First-principles data

At the PBE level, Sc2In2AlN5 (space group Imm2) shows a lattice constant a of 3.179 Å, a lattice constant b of 4.587 Å, a lattice constant c of 15.92 Å, a density of 5.962 g/cm³, a mean distance to the nearest neighbour of 2.201 Å and a shortest distance between two atoms of 2.089 Å. According to r2SCAN, rock-salt ZrC (space group Fm-3m) has a density of states within about 0.2 eV of the Fermi level of 0.133 states/eV per atom. At the PBE level, W2Mo3N5 (space group P-6m2) shows a density of states within about 0.4 eV of the Fermi level of 0.557 states/eV per atom. According to rev-vdW-DF2, a two-dimensional crystal of GeBi2Te4 (space group R3m) (1L) (remark: doubtful) has an ionization energy of 5.42 eV. According to PBEsol, a neutral Zn vacancy in K4ZnP2 (space group R-3m) (28-atom cell, from the pure elements) (remark: doubtful: it includes the strain energy of another functional's geometry) has a formation energy of 1.64 eV. At the PET-OMat-S (machine-learned potential) level, a neutral Sc vacancy in ScInN2 (space group P4/mmm) (32-atom cell, from the pure elements) shows a formation energy of 8.23 eV. At the PBE level, the (11-20) face of AlBAs2 (space group R3m) (3.7 Å thick film) shows a mean distance to the nearest neighbour of 2.109 Å, a distance between the film's outermost nuclei of 2.692 Å and a shortest distance between two atoms of 1.986 Å. According to PBE+D3(BJ), a sheet of WMo2Se6 (space group Cm) (1 layer) has a mean distance to the nearest neighbour of 2.532 Å, a height between the outermost atoms of 3.363 Å, a lattice constant a of 3.285 Å and a lattice constant b of 17.07 Å.